Computed values

| Formula | System | Functional | Result |
|---|---|---|---|
| Ti substituting for Ru at the Σ5 (310)[001] symmetric tilt grain boundary in CsCl-type RuAl | 3.55 solute atoms per nm² | r2SCAN | nearest-neighbour Ti–Ru spacing (minimum) 2.44 Å; nearest-neighbour Ti–Al spacing (minimum) 2.66 Å; closest Ti-Ti approach 2.98 Å; GB expansion along the plane normal, referenced to the clean GB 0.10 Å |
| Ti at the (11$\bar{2}$1)[1$\bar{1}$00] symmetric tilt grain boundary in hcp Ru | taking the place of ruthenium atoms, 2.39 solute atoms per square nanometre | r2SCAN | nearest-neighbour Ti–Ru spacing (minimum) 2.50 Å; net Bader charge of the Ti solute atom 1.45 e; GB expansion along the plane normal, referenced to the clean GB 0.01 Å |